Relaxed structures from a DFT study of these cases:
- an N vacancy with added 2 H near the interface of SiO2 on the polar faces of Al0.25Ga0.75N
- an N vacancy near the interface of SiO2 on the polar faces of Al0.25Ga0.75N

They can include metastable forms and reference structures, such as a clean host or a free molecule. Learned potentials proposed many of the starting structures, and made any amorphous part.

A periodic cell (Al20Ga59H8N74O73Si33, charge +3), relaxed in r2SCAN:
267
Lattice="11.4786 0 0 -0.4415 11.4701 0 0.8757 -0.6175 24.9292" pbc="T T T"
N 8.472 7.16 0.497
N 2.281 8.82 0.465
N 4.602 11.049 0.591
N 9.388 4.141 0.701
N 3.277 5.7 0.737
N 0.145 6.429 0.719
N 5.398 7.916 0.7
N 6.22 4.877 0.765
N 1.861 0.394 0.879
N 10.357 1.116 0.946
N 7.206 1.887 0.881
N 1.018 3.376 0.866
N 10.736 9.541 0.854
N 7.76 10.307 0.851
N 4.112 2.678 0.973
Ga 8.011 5.389 1.248
Ga 10.272 7.691 1.227
Ga 4.075 9.286 1.211
Ga 6.77 0.065 1.343
Ga 3.724 0.828 1.305
Ga 11.139 4.681 1.34
Ga 1.905 7.014 1.271
Ga 7.197 8.498 1.3
Al 1.033 10.045 1.28
Ga 8.996 2.374 1.402
Ga 2.769 3.959 1.434
Al 5 6.157 1.384
Al 9.467 10.835 1.427
Al 0.578 1.636 1.462
Ga 5.891 3.152 1.503
N 10.261 7.697 3.225
N 4.092 9.205 3.236
N 1.089 9.958 3.213
N 6.761 0.065 3.315
N 3.712 0.831 3.304
N 0.616 1.62 3.339
N 11.16 4.666 3.304
N 8.018 5.426 3.254
N 4.988 6.197 3.301
N 1.96 6.988 3.28
N 7.143 8.461 3.263
N 9.434 10.769 3.315
N 8.96 2.382 3.361
N 5.892 3.183 3.429
N 2.794 3.976 3.384
Ga 1.936 0.298 3.868
Ga 10.309 1.098 3.913
Ga 4.106 2.63 3.937
Ga 1.02 3.41 3.945
Ga 9.376 4.189 3.908
Al 6.304 4.953 3.916
Al 3.247 5.725 3.918
Ga 0.152 6.46 3.865
Ga 8.498 7.199 3.877
Al 5.408 7.968 3.857
Al 2.371 8.736 3.879
Ga 10.772 9.477 3.851
Ga 7.652 10.245 3.894
Ga 4.56 10.993 3.905
Ga 7.196 1.852 3.952
N 1.93 0.3 5.839
N 6.311 4.943 5.835
N 8.504 7.218 5.85
N 5.399 8.001 5.793
N 2.4 8.705 5.832
N 10.774 9.484 5.822
N 10.308 1.08 5.871
N 7.182 1.818 5.909
N 4.1 2.621 5.907
N 0.99 3.408 5.904
N 9.43 4.187 5.874
N 3.218 5.723 5.857
N 0.176 6.423 5.871
N 7.621 10.272 5.875
N 4.593 10.975 5.909
Al 6.775 0.059 6.437
Ga 3.689 0.809 6.447
Ga 0.606 1.577 6.447
Ga 8.975 2.373 6.425
Al 11.168 4.665 6.424
Al 1.909 6.962 6.423
Ga 10.283 7.715 6.428
Al 4.128 9.222 6.447
Ga 9.426 10.746 6.424
Ga 5.883 3.154 6.472
Ga 2.772 3.918 6.457
Ga 8.074 5.436 6.494
Ga 5.009 6.225 6.484
Ga 7.161 8.474 6.477
Ga 1.056 9.989 6.453
N 11.166 4.62 8.33
N 6.792 0.079 8.354
N 3.68 0.835 8.443
N 0.646 1.518 8.424
N 8.978 2.356 8.37
N 1.913 6.94 8.368
N 10.248 7.736 8.392
N 4.171 9.21 8.421
N 1.083 10.036 8.45
N 9.439 10.726 8.393
N 5.845 3.18 8.465
N 2.803 3.865 8.47
N 8.029 5.412 8.471
N 5.059 6.226 8.527
N 7.102 8.442 8.473
Ga 10.298 1.064 8.931
Ga 3.276 5.681 8.949
Ga 0.07 6.423 8.891
Ga 4.594 11.032 8.887
Ga 7.213 1.881 8.973
Al 4.124 2.59 8.963
Ga 0.975 3.328 8.967
Ga 9.399 4.136 8.991
Ga 2.391 8.729 8.985
Ga 10.786 9.483 9.034
Ga 7.657 10.225 8.958
Al 1.97 0.312 9.053
Al 6.321 4.908 9.102
Ga 8.49 7.215 9.087
Al 5.405 7.986 9.189
H 4.862 11.148 10.736
N 4.066 2.639 10.849
N 11.542 6.413 10.819
N 10.265 1.082 10.879
N 9.424 4.055 10.931
N 7.672 10.222 10.905
N 1.985 0.323 10.964
N 7.265 1.876 10.953
N 0.96 3.236 11.02
N 3.19 5.696 11.046
N 8.494 7.226 11.044
N 2.33 8.561 10.974
N 6.341 4.855 11.067
Al 1.768 6.845 11.122
N 10.83 9.517 11.053
Ga 2.712 3.897 11.19
N 5.293 8.015 11.244
Ga 9.435 10.755 11.393
Ga 6.852 0.09 11.46
Al 0.525 1.424 11.544
Al 9.011 2.334 11.479
Ga 11.166 4.638 11.517
Ga 5.843 3.031 11.583
Ga 8.168 5.393 11.63
Ga 1.179 10.017 11.57
Ga 10.294 7.704 11.723
Ga 7.19 8.498 11.748
Ga 5.039 6.093 11.765
Ga 3.37 1.325 12.076
Al 3.746 8.673 12.189
O 11.635 0.77 13.141
O 5.199 2.049 13.072
O 2.581 9.862 13.127
O 6.8 -0.158 13.219
O 11.492 5.155 13.236
H 10.514 7.802 13.238
O 9.331 2.132 13.306
O 8.795 5.303 13.326
H 2.614 1.515 13.4
O 7.44 8.896 13.521
O 5.067 5.888 13.583
H 9.343 2.929 13.92
O 8.946 11.052 13.871
Si 10.324 0.919 14.045
Si 10.175 5.3 14.149
O 3.634 7.918 14.083
Si 7.373 10.4 14.082
Si 5.256 2.458 14.658
O 6.508 3.515 14.709
Si 3.009 9.401 14.671
Si 4.219 6.447 14.823
O 4.272 10.314 14.924
O 3.791 3.085 14.99
O 10.115 3.889 14.994
O 2.898 5.521 15.088
O 10.243 6.507 15.225
O 10.716 1.482 15.491
O 5.545 1.213 15.642
O 1.162 3.409 15.566
O 6.797 10.592 15.583
Si 2.677 4.013 15.725
O 7.821 5.713 15.814
Si 5.724 -0.372 15.927
O 1.978 9.234 15.857
Si 11.11 3.02 15.956
Si 7.166 4.221 16.024
O 5.014 6.75 16.222
Si 9.032 6.743 16.275
O 8.754 8.349 16.42
O 11.047 9.671 16.634
O 8.154 3.139 16.696
O 5.903 4.442 17.012
Si 1.042 9.303 17.229
O 2.953 4.049 17.278
Si 9.574 9.453 17.312
O 4.799 10.642 17.374
O 10.63 3.219 17.485
O 8.742 10.83 17.533
Si 5.582 5.925 17.587
O 9.488 6.259 17.741
Si 9.079 3.075 18.041
O 1.068 7.859 17.971
O 1.583 10.473 18.224
O 6.931 6.402 18.392
O 4.389 5.79 18.647
Si 3.181 4.698 18.73
O 8.913 1.665 18.773
O 9.909 8.95 18.813
Si 8.568 0.094 18.878
Si 8.419 5.88 18.906
Si 5.444 -0.464 18.951
O 8.563 4.259 19.027
O 7.003 -0.125 19.051
O 1.867 5.538 19.13
O 4.628 0.91 19.201
Si 1.388 7.062 19.38
Si 1.798 -0.353 19.731
O 3.556 3.445 19.653
O 2.172 1.22 19.839
O 4.543 9.698 19.808
Si 3.654 1.886 20.063
O 2.59 7.883 20.068
O 11.308 10.841 20.132
Si 10.02 9.879 20.158
O 8.776 10.892 20.197
O 8.866 6.582 20.275
O 11.554 6.893 20.319
Si 3.333 9.147 20.757
O 2.283 10.378 20.824
Si 10.158 7.164 21.08
O 10.039 8.766 21.31
O 4.286 1.948 21.543
O 5.772 -0.227 22.058
O 3.667 8.686 22.28
Si 5.215 1.175 22.603
O 10.069 6.462 22.56
O 5.344 4.192 23.235
O 1.566 7.291 23.236
O 6.138 8.635 23.176
O 11.461 4.276 23.294
O 6.416 1.933 23.396
O 10.177 1.905 23.398
O 8.767 4.109 23.405
O 2.741 4.672 23.358
O 7.37 6.243 23.406
O 1.534 0.866 23.51
Ga 5.996 10.38 23.5
O 8.185 -0.568 23.572
O 4.647 6.607 23.557
O 8.717 8.317 23.573
Si 2.699 8.365 23.564
O 10.323 10.337 23.641
O 4.118 0.625 23.744
Ga 7.005 3.712 23.734
Ga 1.185 5.557 23.682
Si 8.928 6.728 23.683
O 1.978 9.839 23.69
Si 10.195 3.452 23.805
Si 6.124 7.229 23.845
Ga 11.266 0.582 23.884
Si 4.189 5.063 23.855
Si 2.699 -0.076 24.04
Si 8.844 9.845 24.002
H 8.043 1.244 24.783
H 1.927 2.746 24.769
H 11.56 9.017 24.761
H 5.087 2.106 24.887

A periodic cell (Al20Ga59H8N74O73Si33, charge +3), relaxed in r2SCAN:
267
Lattice="11.4786 0 0 -0.4415 11.4701 0 0.8757 -0.6175 24.9292" pbc="T T T"
N 8.471 7.155 0.506
N 2.288 8.822 0.482
N 4.603 11.051 0.605
N 9.395 4.142 0.711
N 0.151 6.431 0.731
N 5.395 7.917 0.719
N 6.22 4.876 0.777
N 3.277 5.699 0.75
N 1.868 0.397 0.884
N 7.213 1.889 0.889
N 1.021 3.375 0.878
N 10.74 9.538 0.866
N 7.765 10.31 0.871
N 10.363 1.114 0.952
N 4.114 2.674 0.978
Ga 10.276 7.689 1.242
Ga 4.077 9.289 1.232
Ga 3.726 0.826 1.323
Ga 8.013 5.384 1.26
Ga 1.909 7.016 1.289
Ga 7.199 8.497 1.312
Al 1.038 10.047 1.289
Ga 6.772 0.068 1.353
Ga 9.005 2.374 1.412
Ga 2.772 3.957 1.446
Ga 11.146 4.683 1.355
Al 5 6.155 1.397
Al 9.475 10.834 1.441
Al 0.584 1.635 1.472
Ga 5.892 3.15 1.508
N 10.272 7.692 3.243
N 1.096 9.955 3.224
N 6.767 0.064 3.325
N 3.715 0.826 3.317
N 0.625 1.616 3.349
N 11.171 4.666 3.318
N 8.027 5.421 3.269
N 4.992 6.194 3.311
N 1.966 6.988 3.297
N 7.15 8.455 3.277
N 4.095 9.204 3.255
N 9.45 10.766 3.328
N 8.975 2.38 3.37
N 5.897 3.18 3.433
N 2.8 3.973 3.396
Ga 1.939 0.291 3.888
Ga 10.323 1.095 3.93
Ga 4.111 2.626 3.947
Ga 9.391 4.185 3.922
Al 6.308 4.95 3.921
Al 3.251 5.723 3.934
Ga 0.165 6.455 3.89
Ga 8.509 7.194 3.89
Al 5.41 7.963 3.868
Al 2.374 8.735 3.902
Ga 10.785 9.472 3.868
Ga 7.665 10.246 3.892
Ga 4.566 10.992 3.92
Ga 7.207 1.855 3.954
Ga 1.028 3.404 3.962
N 6.316 4.938 5.838
N 5.397 7.994 5.802
N 10.792 9.47 5.843
N 1.933 0.284 5.86
N 10.327 1.073 5.89
N 7.199 1.823 5.907
N 4.108 2.61 5.91
N 0.999 3.399 5.917
N 9.452 4.181 5.893
N 3.224 5.723 5.868
N 0.197 6.415 5.908
N 8.521 7.21 5.871
N 2.401 8.704 5.86
N 7.642 10.272 5.867
N 4.604 10.971 5.924
Al 6.796 0.062 6.421
Ga 8.992 2.364 6.437
Ga 10.306 7.705 6.449
Ga 9.447 10.736 6.431
Ga 3.689 0.803 6.461
Ga 0.625 1.573 6.482
Ga 5.888 3.147 6.473
Ga 2.783 3.915 6.471
Al 11.19 4.654 6.459
Ga 8.079 5.416 6.487
Ga 5.009 6.214 6.503
Al 1.932 6.961 6.47
Ga 7.163 8.48 6.451
Al 4.129 9.218 6.464
Ga 1.064 9.981 6.501
N 6.832 0.085 8.322
N 9.002 2.345 8.383
N 2.819 3.854 8.439
N 11.198 4.613 8.377
N 1.945 6.947 8.431
N 10.272 7.714 8.438
N 7.101 8.457 8.431
N 4.169 9.211 8.437
N 9.471 10.705 8.4
N 3.674 0.817 8.455
N 0.674 1.508 8.457
N 5.852 3.172 8.46
N 8.034 5.381 8.471
N 5.064 6.208 8.538
N 1.077 10.021 8.526
Ga 4.631 11.039 8.846
Ga 0.125 6.412 8.915
Ga 7.682 10.23 8.941
Ga 10.325 1.046 8.951
Ga 7.225 1.883 8.969
Al 4.117 2.59 8.963
Ga 1.042 3.316 9.035
Ga 9.421 4.118 8.993
Ga 3.284 5.623 9.035
Ga 8.461 7.208 8.984
Al 1.975 0.297 9.115
Al 6.319 4.891 9.102
Ga 2.407 8.742 9.089
Ga 10.784 9.469 9.09
Al 5.416 7.978 9.161
H 5.403 -0.174 10.583
N 4.082 2.552 10.82
N 10.291 1.041 10.87
N 7.276 1.896 10.945
N 0.125 6.407 10.901
N 8.41 7.223 10.928
N 7.706 10.225 10.879
N 0.98 3.227 11.028
N 9.439 4.057 10.968
N 3.208 5.62 11.049
N 1.984 0.284 11.086
N 6.348 4.838 11.109
N 2.358 8.599 11.109
Al 1.865 6.848 11.211
N 5.338 8.014 11.171
N 10.774 9.412 11.232
Ga 6.925 0.107 11.424
Al 9.027 2.306 11.53
Ga 11.213 4.599 11.46
Ga 8.186 5.403 11.549
Ga 10.185 7.566 11.514
Ga 9.433 10.758 11.518
Al 0.523 1.442 11.593
Ga 5.815 2.987 11.574
Ga 2.767 3.783 11.64
Ga 5.012 6.106 11.739
Ga 7.175 8.523 11.688
Ga 3.729 0.903 11.775
Ga 1.108 9.972 11.824
Al 3.918 8.848 12.117
H 3.844 10.622 12.255
O 9.497 6.005 12.914
O 5.006 1.929 13.08
O 6.731 -0.257 13.152
O 11.577 0.843 13.181
O 9.217 2.115 13.233
H 2.748 3.682 13.172
O 0.392 5.284 13.339
O 7.53 8.871 13.454
O 5.104 6.079 13.571
O 1.674 9.828 13.568
H 0.964 4.678 13.855
O 8.89 11.075 13.9
Si 10.182 1.068 13.988
O 3.571 8.088 13.989
Si 7.339 10.365 14.051
Si 10.409 5.543 14.164
O 6.437 3.516 14.545
Si 5.206 2.413 14.651
Si 2.72 9.439 14.706
Si 4.193 6.62 14.768
O 3.925 10.501 14.833
O 10.189 4.13 14.862
O 3.802 3.059 15.147
O 2.944 5.583 15.053
O 10.386 6.734 15.23
O 10.639 1.632 15.44
O 1.141 3.565 15.427
O 7.922 5.77 15.498
O 6.589 10.425 15.49
O 5.594 1.193 15.622
Si 2.69 4.084 15.723
Si 11.061 3.148 15.846
Si 7.157 4.312 15.796
Si 5.11 11.048 15.829
O 2.104 9.008 16.103
Si 9.038 6.825 16.17
O 4.962 6.94 16.18
O 8.734 8.411 16.35
O 8.135 3.261 16.516
O 11.1 9.613 16.627
O 5.901 4.617 16.766
Si 9.595 9.492 17.245
O 2.77 4.165 17.291
Si 1.045 9.211 17.332
O 4.655 10.595 17.294
O 10.578 3.366 17.375
O 8.768 10.878 17.39
Si 5.544 6.032 17.474
O 9.429 6.262 17.619
Si 9.016 3.15 17.888
O 0.983 7.782 18.092
O 6.909 6.483 18.262
O 1.543 10.408 18.317
O 8.823 1.716 18.566
O 4.391 5.789 18.559
Si 8.538 0.134 18.714
Si 3.174 4.719 18.747
Si 8.37 5.913 18.805
O 9.869 9.009 18.766
O 6.982 -0.181 18.853
O 8.466 4.29 18.907
Si 4.967 10.975 18.852
O 4.634 0.893 19.15
O 1.914 5.535 19.323
Si 1.375 7.051 19.502
O 3.609 3.418 19.571
Si 1.779 -0.361 19.793
O 2.174 1.214 19.835
O 4.531 9.706 19.784
Si 3.67 1.866 20.025
O 9.205 -0.47 20.06
O 2.573 7.923 20.127
Si 9.959 9.925 20.122
O 8.841 6.586 20.177
O 11.294 10.822 20.221
O 11.525 6.913 20.416
Si 3.346 9.183 20.785
O 2.305 10.421 20.887
Si 10.075 7.187 21.06
O 9.879 8.79 21.257
O 4.309 1.938 21.503
O 5.781 -0.235 22.062
O 3.692 8.713 22.305
O 9.984 6.466 22.523
Si 5.218 1.172 22.588
O 5.341 4.199 23.244
O 1.589 7.29 23.243
O 6.141 8.636 23.196
O 11.44 4.314 23.299
O 6.412 1.935 23.389
O 10.194 1.915 23.403
O 8.761 4.107 23.422
O 2.739 4.66 23.374
O 7.347 6.239 23.426
O 1.533 0.861 23.514
Ga 5.994 10.383 23.514
O 8.185 -0.567 23.588
O 4.631 6.612 23.574
O 8.706 8.316 23.606
Si 2.716 8.367 23.579
O 10.32 10.333 23.645
O 4.114 0.633 23.729
Ga 6.999 3.709 23.742
Ga 1.193 5.562 23.694
Si 8.903 6.725 23.697
O 1.981 9.834 23.71
Si 10.196 3.461 23.815
Ga 11.267 0.579 23.891
Si 4.184 5.063 23.871
Si 6.11 7.232 23.866
Si 2.703 -0.076 24.042
Si 8.843 9.846 24.02
H 8.052 1.243 24.792
H 1.932 2.747 24.78
H 11.565 9.013 24.773
H 5.082 2.095 24.891

A periodic cell (Al20Ga59H8N74O73Si33, charge +2, net moment 1 μB), relaxed in r2SCAN:
267
Lattice="11.4786 0 0 -0.4415 11.4701 0 0.8757 -0.6175 24.9292" pbc="T T T"
N 8.475 7.158 0.505
N 2.288 8.822 0.462
N 4.608 11.046 0.587
N 9.393 4.14 0.69
N 3.283 5.698 0.727
N 0.15 6.429 0.709
N 5.403 7.916 0.696
N 6.225 4.875 0.755
N 1.867 0.394 0.868
N 10.364 1.115 0.938
N 7.213 1.886 0.874
N 1.023 3.374 0.856
N 10.741 9.54 0.852
N 7.767 10.309 0.854
N 4.118 2.674 0.958
Ga 10.279 7.69 1.234
Ga 4.081 9.284 1.217
Ga 6.776 0.067 1.346
Ga 3.729 0.826 1.304
Ga 11.145 4.681 1.337
Ga 8.016 5.384 1.254
Ga 1.91 7.012 1.27
Ga 7.201 8.499 1.307
Al 1.039 10.046 1.282
Ga 9.004 2.374 1.4
Ga 2.775 3.956 1.427
Al 5.005 6.155 1.38
Al 9.475 10.835 1.431
Al 0.585 1.635 1.459
Ga 5.895 3.151 1.497
N 10.269 7.695 3.224
N 4.098 9.203 3.232
N 1.096 9.957 3.209
N 6.768 0.064 3.31
N 3.717 0.827 3.292
N 0.623 1.617 3.33
N 11.166 4.667 3.293
N 8.025 5.423 3.25
N 4.995 6.195 3.29
N 1.966 6.988 3.269
N 7.149 8.458 3.262
N 9.443 10.769 3.312
N 8.971 2.382 3.352
N 5.898 3.183 3.417
N 2.801 3.974 3.37
Ga 1.942 0.298 3.874
Ga 10.319 1.098 3.919
Ga 7.205 1.855 3.948
Ga 4.112 2.626 3.934
Ga 1.026 3.409 3.941
Ga 9.385 4.187 3.913
Al 6.309 4.953 3.917
Al 3.253 5.723 3.914
Ga 0.161 6.457 3.873
Ga 8.505 7.196 3.882
Al 5.413 7.964 3.862
Al 2.376 8.732 3.884
Ga 10.779 9.476 3.857
Ga 7.66 10.244 3.896
Ga 4.565 10.993 3.906
N 1.937 0.298 5.838
N 6.316 4.946 5.827
N 3.225 5.724 5.835
N 8.513 7.214 5.847
N 5.404 7.996 5.789
N 2.406 8.701 5.83
N 10.781 9.481 5.821
N 10.317 1.08 5.869
N 7.193 1.821 5.894
N 4.108 2.612 5.889
N 0.994 3.406 5.884
N 9.439 4.186 5.871
N 0.187 6.42 5.869
N 7.632 10.267 5.868
N 4.602 10.973 5.896
Al 6.784 0.061 6.422
Ga 8.983 2.372 6.433
Ga 2.778 3.919 6.449
Al 11.181 4.659 6.436
Al 1.925 6.952 6.439
Ga 10.293 7.71 6.435
Al 4.136 9.222 6.45
Ga 9.436 10.747 6.43
Ga 3.699 0.805 6.457
Ga 0.616 1.585 6.459
Ga 5.888 3.155 6.467
Ga 8.077 5.432 6.499
Ga 5.005 6.22 6.501
Ga 7.164 8.469 6.479
Ga 1.064 9.986 6.459
N 6.827 0.09 8.322
N 11.182 4.616 8.331
N 3.686 0.827 8.447
N 0.653 1.524 8.423
N 8.987 2.357 8.373
N 5.853 3.184 8.44
N 2.811 3.859 8.401
N 1.931 6.926 8.376
N 10.254 7.731 8.393
N 4.18 9.207 8.404
N 9.453 10.727 8.393
N 8.035 5.407 8.468
N 5.055 6.218 8.527
N 7.106 8.438 8.468
N 1.089 10.029 8.451
Ga 10.311 1.07 8.943
Al 4.115 2.615 8.949
Ga 0.085 6.417 8.898
Ga 7.665 10.223 8.945
Ga 4.639 11.029 8.927
Al 1.961 0.311 9.042
Ga 7.212 1.892 8.973
Ga 1.028 3.342 9.02
Ga 9.416 4.137 8.998
Ga 3.278 5.62 9.019
Ga 2.406 8.721 8.986
Ga 10.792 9.477 9.039
Al 6.321 4.907 9.104
Ga 8.494 7.208 9.088
Al 5.4 7.982 9.188
N 4.07 2.63 10.798
N 11.556 6.418 10.824
N 10.264 1.078 10.894
N 7.251 1.889 10.949
N 9.42 4.058 10.937
N 7.677 10.209 10.885
N 1.953 0.321 10.986
N 0.966 3.245 10.98
N 3.187 5.633 11.035
N 8.494 7.215 11.042
N 2.336 8.563 10.966
N 6.33 4.858 11.062
Al 1.803 6.819 11.101
N 10.824 9.511 11.056
N 5.286 8.02 11.246
Ga 6.839 0.081 11.409
Ga 9.431 10.752 11.391
Al 0.533 1.478 11.536
Al 9.001 2.335 11.482
Ga 11.189 4.623 11.502
Ga 3.697 0.974 11.611
Ga 5.803 3.037 11.587
Ga 8.151 5.383 11.633
Ga 1.159 9.99 11.602
Ga 2.721 3.813 11.664
Ga 10.3 7.687 11.72
Ga 7.184 8.488 11.731
Ga 4.996 6.077 11.756
H 4.572 -0.273 11.998
Al 3.734 8.699 12.19
O 5.115 2.141 13.105
O 6.891 -0.077 13.191
O 11.69 0.872 13.165
H 2.725 3.654 13.182
O 11.439 5.156 13.231
H 10.491 7.803 13.238
O 2.405 9.742 13.195
O 9.328 2.138 13.31
O 8.739 5.294 13.347
O 7.467 8.927 13.489
O 5.096 5.906 13.586
H 9.309 2.931 13.924
O 9.004 11.061 13.873
Si 10.355 0.952 14.042
Si 10.133 5.299 14.146
O 3.663 7.918 14.118
Si 7.41 10.428 14.052
Si 5.235 2.467 14.689
Si 2.974 9.366 14.697
O 6.479 3.536 14.755
Si 4.249 6.445 14.831
O 4.216 10.345 14.869
O 10.087 3.902 15.018
O 2.94 5.513 15.118
O 3.793 3.016 15.186
O 10.212 6.509 15.226
O 10.706 1.498 15.508
O 6.785 10.556 15.543
O 5.593 1.196 15.623
O 1.144 3.431 15.581
Si 2.663 4.02 15.762
Si 5.714 -0.392 15.875
O 7.801 5.719 15.857
O 2.018 9.193 15.943
Si 11.096 3.039 15.965
Si 7.146 4.225 16.062
O 5.041 6.751 16.239
Si 9.021 6.745 16.292
O 8.751 8.352 16.445
O 8.141 3.144 16.723
O 11.063 9.651 16.653
O 5.9 4.442 17.076
O 2.844 4.124 17.33
Si 1.046 9.277 17.275
Si 9.582 9.456 17.322
O 4.793 10.615 17.33
O 10.622 3.23 17.502
O 8.754 10.837 17.53
Si 5.58 5.937 17.613
O 9.484 6.268 17.761
O 1.059 7.834 18.019
Si 9.074 3.084 18.057
O 1.566 10.453 18.276
O 6.925 6.416 18.428
O 4.375 5.821 18.667
O 8.906 1.671 18.787
Si 3.174 4.724 18.772
O 9.92 8.971 18.831
Si 5.436 -0.469 18.901
Si 8.562 0.1 18.866
Si 8.415 5.887 18.925
O 6.995 -0.13 19.013
O 8.563 4.266 19.051
O 4.618 0.905 19.153
O 1.882 5.546 19.267
Si 1.388 7.072 19.441
O 3.589 3.447 19.648
Si 1.793 -0.341 19.766
O 2.173 1.232 19.838
O 4.535 9.713 19.791
Si 3.667 1.884 20.04
O 2.578 7.925 20.105
Si 10.012 9.896 20.177
O 8.763 10.904 20.193
O 11.307 10.853 20.188
O 8.86 6.589 20.296
O 11.545 6.919 20.365
Si 3.344 9.181 20.775
O 2.301 10.419 20.861
Si 10.142 7.181 21.104
O 10.005 8.782 21.328
O 4.313 1.928 21.514
O 5.789 -0.241 22.056
O 3.688 8.712 22.294
Si 5.228 1.162 22.589
O 10.071 6.469 22.579
O 5.349 4.19 23.226
O 1.588 7.288 23.223
O 6.153 8.629 23.166
O 11.464 4.278 23.283
O 2.747 4.67 23.348
O 6.422 1.929 23.383
O 10.191 1.905 23.385
O 8.771 4.1 23.391
O 7.376 6.238 23.41
O 1.539 0.863 23.497
O 4.654 6.606 23.548
Ga 6.002 10.371 23.506
O 8.191 -0.57 23.571
O 8.716 8.316 23.587
Si 2.709 8.369 23.567
O 10.326 10.335 23.637
O 4.121 0.619 23.724
Ga 7.009 3.708 23.729
Ga 1.192 5.557 23.676
Si 8.929 6.729 23.7
O 1.972 9.835 23.688
Si 10.201 3.452 23.797
Si 4.194 5.062 23.849
Si 6.13 7.227 23.844
Ga 11.273 0.58 23.882
Si 2.703 -0.079 24.031
Si 8.849 9.846 24.007
H 8.05 1.241 24.777
H 1.931 2.744 24.759
H 11.566 9.016 24.76
H 5.093 2.099 24.873
